First-principles data

According to r2SCAN+rVV10, Pu3TeBr7 [P3m1] has a density of states effective mass for electrons of 13 m_e, an effective density of states in the conduction band at room temperature of 1.1e+21 cm^-3, an energy distance to the next-lowest conduction band with the same spin orientation of 0.00 eV, an energy of the opposite-spin conduction band minimum above the CBM of 1.67 eV, a hole DOS mass mdh of 11 m_e and an effective valence band density of states (300 K) of 9.3e+20 cm^-3.